Computed values

Crystal; Space group; System; Method; Remark; Result
iridium; P6₃/mmc; (0001)-oriented surface, d_slab = 6.6 Å; r2SCAN; -; "mean distance to the nearest neighbour 2.687 Å; distance between the film's outermost nuclei 4.359 Å; shortest distance between two atoms 2.687 Å"
ZrMoGe; Pnma; (100) surface, 14.0 Å film; r2SCAN; -; "mean distance to the nearest neighbour 2.624 Å; distance between the film's outermost nuclei 12.87 Å; shortest distance between two atoms 2.470 Å"
Li₃AcBi₂; P-3m1; (11-20)-oriented surface, d_slab = 9.5 Å; HSE06; -; "mean distance to the nearest neighbour 2.886 Å; distance between the film's outermost nuclei 7.294 Å; shortest distance between two atoms 2.750 Å"
Pt₅In; -; slab model of the (010) surface, thickness ~12 Å, Ag replacing the outermost Pt atoms; PBEsol; -; "mean distance to the nearest neighbour 2.792 Å; height between the outermost atoms 10.15 Å; distance from a replaced site to the nearest atom of the rest of the film 2.828 Å"
Co₂Pd₃Ni₄; C2/m; (001)-oriented surface, d_slab = 11.0 Å; r2SCAN; -; "mean distance to the nearest neighbour 2.465 Å; distance between the film's outermost nuclei 9.512 Å; shortest distance between two atoms 2.377 Å"
CsNa₅Bi₂; P3m1; (11-20)-oriented surface, d_slab = 5.4 Å; PBEsol; -; "mean distance to the nearest neighbour 3.190 Å; distance between the film's outermost nuclei 3.834 Å; shortest distance between two atoms 2.992 Å"
CaZrP2; -; (11-20) film, about 9 Å thick (on the ordered crystal's own axes), with Ba for the outermost Ca; PBEsol; -; "mean distance to the nearest neighbour 2.636 Å; height between the outermost atoms 8.768 Å; distance from a replaced site to the nearest atom of the rest of the film 3.050 Å"
WRh2; I41/amd; (101) surface, 7.6 Å film; r2SCAN; -; "mean distance to the nearest neighbour 2.529 Å; distance between the film's outermost nuclei 6.558 Å; shortest distance between two atoms 2.403 Å"
In2Ga2PSb3; R-3m; (11-20) surface, 9.9 Å film; r2SCAN; -; "mean distance to the nearest neighbour 2.700 Å; distance between the film's outermost nuclei 8.185 Å; shortest distance between two atoms 2.620 Å"
layered perovskite strontium orthotitanate; -; (100)-oriented surface, d_slab = 7.7 Å; HSE06; -; "mean distance to the nearest neighbour 2.067 Å; distance between the film's outermost nuclei 6.152 Å; shortest distance between two atoms 1.834 Å"
MgAlB₄; P6/mmm; (11-20)-oriented surface, d_slab = 9.1 Å; r2SCAN; -; "mean distance to the nearest neighbour 1.924 Å; distance between the film's outermost nuclei 7.909 Å; shortest distance between two atoms 1.614 Å"
FeWO4Cl; P4/nmm; sheet, 2 layers; r2SCAN+rVV10; not the ground state; "mean distance to the nearest neighbour 1.856 Å; height between the outermost atoms 12.79 Å; mean spacing of the layers 5.384 Å"
SmZn₂Al₂; I4/mmm; (100)-oriented surface, d_slab = 8.3 Å; PBEsol; not the ground state; "mean distance to the nearest neighbour 2.634 Å; distance between the film's outermost nuclei 6.365 Å; shortest distance between two atoms 2.399 Å"
Ag₃SeF₂; Immm; (010)-oriented surface, d_slab = 7.7 Å; r2SCAN; -; "mean distance to the nearest neighbour 2.419 Å; distance between the film's outermost nuclei 5.510 Å; shortest distance between two atoms 2.256 Å"
Pt3Ga; I4/mcm; (101) surface, 11.2 Å film; r2SCAN; -; "mean distance to the nearest neighbour 2.568 Å; distance between the film's outermost nuclei 9.233 Å; shortest distance between two atoms 2.505 Å"
TaNb₂WC₄; R3m; (11-20)-oriented surface, d_slab = 6.3 Å; r2SCAN; -; "mean distance to the nearest neighbour 2.086 Å; distance between the film's outermost nuclei 4.855 Å; shortest distance between two atoms 2.007 Å"
Rh2AgGa2; P4/mbm; (100) surface, 3.5 Å film; r2SCAN; -; "mean distance to the nearest neighbour 2.502 Å; distance between the film's outermost nuclei 2.779 Å; shortest distance between two atoms 2.461 Å"
UCuPO; P4/nmm; (100)-oriented surface, d_slab = 7.4 Å; PBEsol; -; "mean distance to the nearest neighbour 2.223 Å; distance between the film's outermost nuclei 5.882 Å; shortest distance between two atoms 2.130 Å"
MgFeF₄; C2/c; (001)-oriented surface, d_slab = 5.3 Å; r2SCAN; -; "mean distance to the nearest neighbour 1.960 Å; distance between the film's outermost nuclei 4.822 Å; shortest distance between two atoms 1.904 Å"
CaPtGe; Imm2; (100)-oriented surface, d_slab = 8.6 Å; r2SCAN; -; "mean distance to the nearest neighbour 2.644 Å; distance between the film's outermost nuclei 6.688 Å; shortest distance between two atoms 2.433 Å"
BaMgAgGe₂; I-4m2; (100)-oriented surface, d_slab = 9.0 Å; r2SCAN; -; "mean distance to the nearest neighbour 2.763 Å; distance between the film's outermost nuclei 6.956 Å; shortest distance between two atoms 2.420 Å"
KGeNO; Pca21; (100) surface, 11.5 Å film; HSE06; -; "mean distance to the nearest neighbour 1.976 Å; distance between the film's outermost nuclei 10.05 Å; shortest distance between two atoms 1.701 Å"
PtAu₈Ag₆; R-3; (0001)-oriented surface, d_slab = 11.6 Å; r2SCAN; -; "mean distance to the nearest neighbour 2.740 Å; distance between the film's outermost nuclei 9.881 Å; shortest distance between two atoms 2.706 Å"
La₂InGe; Amm2; (010)-oriented surface, d_slab = 9.2 Å; r2SCAN; -; "mean distance to the nearest neighbour 2.962 Å; distance between the film's outermost nuclei 7.162 Å; shortest distance between two atoms 2.753 Å"